Simulation summary

DFT-PBEsol gives MoCo2Pt (I4/mmm) (at 7.5 GPa) a cell volume per atom of 12 A^3/atom.
PBEsol+U gives CaLaScCu6 (P6/mmm) a cell volume per atom of 18 A^3/atom.